DFT results

CH3O on Ru(0001) in the presence of preadsorbed EtCp (1.3 ligands/nm²), simulation cell of 1.59 nm² in the surface plane by optB88-vdW//rev-vdW-DF2 (remark: the same calculation in rev-vdW-DF2 missed its lab check on clean surfaces) → reaction energy to form it from the gases CH4, H2O and H2 0.37 eV
N(CH3)2 adsorbed on Si-terminated TiSi(210) (axes b < c < a) by optB88-vdW//rev-vdW-DF2 (remark: the same calculation in rev-vdW-DF2 missed its lab check) → reaction energy to form it from the gases CH4, NH3 and H2 0.98 eV
nitrogen substituting for oxygen in amorphous InGaZnO4 generated with a cooling rate of 270 K/ps, O site, original bond lengths Ga–O 1.83 Å, Zn–O 2.02 Å, In–O 2.14 and 2.21 Å, EF at the CBM, referenced to ½N2 and ½O2 by HSE06 (relaxed in HSE06) (remark: a learned potential made the glass; not checked against measurements, and a related check on crystals missed; one site in one model) → E_form, charge state +1 6.28 eV, E_form, charge state 0 5.05 eV, E_form, charge state -1 3.79 eV
MoO(acac) surface species on the (110) facet of Mo, acac: acetylacetonate by rev-vdW-DF2 (remark: this method missed its lab check) → energy of formation from Mo(s), CH4(g), H2O(g) and H2(g) 1.40 eV
CCHCHCHCHCH ring adsorbed on N/Ti-terminated TiN(100) by optB88-vdW//rev-vdW-DF2 (remark: the same calculation in rev-vdW-DF2 missed its lab check) → formation energy w.r.t. CH4(g) + H2(g) 6.39 eV
near-interface O vacancy in interface model 2 of SiO2 on Si(001), 1.4 Å into the amorphous SiO2 from interface 1, site bonded to 2 Si, EF at the VBM of Si, vs. O2 molecules by r²SCAN (remark: one site in one model; not checked against measurements) → E_form(q = 0) 5.01 eV
interstitial F in amorphous In-Zn oxide (In:Zn = 1:2), at a site where it rests at charge -1 as a fluoride ion, with F bonded to Zn at 1.88 Å, Zn at 2.26 Å, Zn at 2.30 Å, Fermi level at the conduction band minimum, against ½F2 by r²SCAN (remark: a learned potential made the glass; not checked against measurements; one site in one model) → E_form, charge state -1 -2.53 eV
CH2CH2OH/Ir(111) adsorption system by optB88-vdW//rev-vdW-DF2 (remark: the same calculation in rev-vdW-DF2 missed its lab check) → reaction energy to form it from the gases CH4, H2O and H2 1.13 eV
Mo((CH3)3CN)(N(CH3)2) adsorbed on Mo/N-terminated β-Mo2N(001) by RPBE//rev-vdW-DF2 (remark: the same calculation in rev-vdW-DF2 missed its lab check; the program warned about an electronic state) → energy of formation from Mo(s), CH4(g), NH3(g) and H2(g) 5.88 eV
AlFI3 on Al-terminated Al3Ti(110) by rev-vdW-DF2 (remark: this method missed its lab check) → energy of formation from Al(s), HF(g), HI(g) and H2(g) -6.14 eV
CH3CC/Cu(111) adsorption system by rev-vdW-DF2 (remark: this method missed its lab check) → formation energy w.r.t. CH4(g) + H2(g) 4.15 eV
an O vacancy near the interface of amorphous Al2O3 on amorphous In3GaZn2O8, 1.1 Å into the amorphous In3GaZn2O8 from interface 1, at a site bonded to 1 Ga + 1 In + 1 Zn, Fermi level at the VBM of amorphous In3GaZn2O8, against O2 molecules by r²SCAN (remark: one site in one model; a lower structure may be missing; not checked against measurements) → E_form(q = +2) -0.31 eV